Computed values

bare NiAl(110), ordered monolayer of the thiol C12H23F3S (R-SH → RS* + ½ H2, R = 12,12,12-trifluorododecyl), 2.89 molecules per nm², 1 per cell by rev-vdW-DF2 (remark: not checked against measurements) → reaction energy per molecule (from the uncoated surface and the gas, negative if favourable) -2.20 eV, reaction energy per area (from the uncoated surface and the gas, negative if favourable) -6.3 eV/nm², work function of the uncoated surface 4.92 eV
uncoated GaN(10$\bar{1}$0) substrate, ordered monolayer of the carboxylic acid C5H10O2 (R-COOH → RCOO* + H*, R = butyl, H* on a surface anion), areal density 2.43 nm⁻², 2-molecule supercell by rev-vdW-DF2 (remark: not checked against measurements) → reaction energy per molecule (from the uncoated surface and the gas, negative if favourable) -3.70 eV, reaction energy per area (from the uncoated surface and the gas, negative if favourable) -9.0 eV/nm²
(0001) face of bare cobalt, ordered monolayer of the phosphonic acid C7H9O3P (R-PO(OH)2 → RPO3H* + ½ H2, R = benzyl), areal density 3.17 nm⁻², 1-molecule supercell by r2SCAN+rVV10 on rev-vdW-DF2 geometries (remark: not checked against measurements) → reaction energy per molecule (from the uncoated surface and the gas, negative if favourable) -2.25 eV, work function of the uncoated surface 5.14 eV
(111) face of bare rhodium, ordered monolayer of the phosphonic acid C12H24F3O3P (R-PO(OH)2 → RPO3H* + ½ H2, R = 12,12,12-trifluorododecyl), areal density 4.02 nm⁻², 1-molecule supercell by optB88-vdW on rev-vdW-DF2 geometries (remark: not checked against measurements) → reaction energy per molecule (from the uncoated surface and the gas, negative if favourable) -3.01 eV